DFT results

LDA+U run on Ba2CaPbTi4O12 (I4/mmm) (remark: doubtful) finished: mh* (harmonic average over directions) = 1.214 m0
PBEsol run on MgCd2C3N6 (C2/m) finished: mh* (harmonic average over directions) = 0.869 m0, GH = 26.48 GPa, E_Hill = 72.93 GPa, max. Γ phonon freq. (computed cell) = 2073 cm⁻¹, energy of mixing ΔE_mix (reference states: MgCN2 and CdCN2, both in space group R-3m) = 3.400 meV/atom, VRH Poisson's ratio = 0.377
optB88-vdW run on GeZnSnO4 (Imma) finished: mh* (harmonic average over directions) = 1.433 m0
PBEsol run on Ba2SrHf3O9 (Cmmm) (remark: doubtful) finished: mh* (harmonic average over directions) = 1.206 m0
vdW-DF2 run on Li9BiSb2 (Immm) finished: mh* (harmonic average over directions) = 0.283 m0, max. Γ phonon freq. (computed cell) = 374.6 cm⁻¹, energy of mixing ΔE_mix (reference states: Li3Bi and Li3Sb, both in space group Fm-3m) = 1.202 meV/atom
revPBE run on InGaP2N4O2 (P1) (remark: doubtful) finished: mh* (harmonic average over directions) = 2.058 m0
PBE run on KRbSr2Cl6 (Cmmm) (remark: doubtful) finished: mh* (harmonic average over directions) = 1.868 m0
PBE+D3(BJ) run on HfZrS4 (P2/m) finished: mh* (harmonic average over directions) = 0.639 m0
GFN1-xTB (tight binding) run on SnGeSi8C10 (Pm) finished: mh* (harmonic average over directions) = 1.200 m0, GH = 125.0 GPa, E_Hill = 309.3 GPa, max. Γ phonon freq. (computed cell) = 817.2 cm⁻¹, energy of mixing ΔE_mix (reference states: SnSi4C5 and GeSi4C5, both in space group R3m) = -6.242 meV/atom
RPBE run on CsZnBr3 (P63/mmc) finished: mh* (harmonic average over directions) = 1.786 m0, GH = 6.53 GPa, E_Hill = 17.16 GPa, C11 = 25.15 GPa, C12 = 10.26 GPa, C13 = 6.84 GPa
PBE run on KRbSn2O3 (R-3m) finished: mh* (harmonic average over directions) = 0.248 m0, GH = 19.17 GPa, E_Hill = 45.33 GPa, C11 = 72.53 GPa, C12 = 20.25 GPa, C13 = 4.16 GPa
PBEsol run on CdZn4S4Se (R3m) finished: mh* (harmonic average over directions) = 0.398 m0
optB88-vdW run on Ga2TeSe (P3m1) (remark: doubtful: the gap is so narrow that the bands may be inverted) finished: mh* (harmonic average over directions) = 0.164 m0
LDA run on Sr2SeS (P4/mmm) finished: mh* (harmonic average over directions) = 0.414 m0, energy of mixing ΔE_mix (reference states: SrSe and SrS, both in space group Fm-3m) = 14.37 meV/atom
PBE run on Li4Ag4S3O (Imm2) finished: mh* (harmonic average over directions) = 1.259 m0, max. Γ phonon freq. (computed cell) = 549.1 cm⁻¹
PBEsol run on sulvanite-type Cu3NbSe4 finished: mh* (harmonic average over directions) = 0.581 m0
PBEsol run on ScInSi2O7 (C2) finished: mh* (harmonic average over directions) = 2.231 m0
PBE+D3(BJ) run on vacancy-ordered double perovskite Cs2TeCl6 finished: mh* (harmonic average over directions) = 2.228 m0
r2SCAN+rVV10 run on β-GaS finished: mh* (harmonic average over directions) = 0.413 m0
PBEsol run on Pb2ZrTiO6 (Amm2) finished: mh* (harmonic average over directions) = 0.538 m0
mBJ run on K4AgAuSbAs (Cm) finished: mh* (harmonic average over directions) = 2.338 m0
LDA run on Ga2Al3As2SbP2 (Cm) finished: mh* (harmonic average over directions) = 0.329 m0, energy of mixing ΔE_mix (reference states: Ga2Al3As2Sb3 and Ga2Al3As2P3, both in space group Cm) = 19.13 meV/atom
PBEsol run on In2Ga2AlP5 (Cm) finished: mh* (harmonic average over directions) = 0.217 m0, GH = 41.67 GPa, E_Hill = 105.9 GPa
rev-vdW-DF2 run on WMoTe4 (Pmma), sheet, 1 layer finished: mh* (harmonic average over directions) = 0.547 m0